{"formula": "monoclinic LaInO3", "sg": "#11", "xc": "HSE", "theoretical energy gap [eV]": 3.83}
{"formula": "tetragonal K2TlInCl8", "sg": "#82", "xc": "TASK", "theoretical energy gap [eV]": 3.60}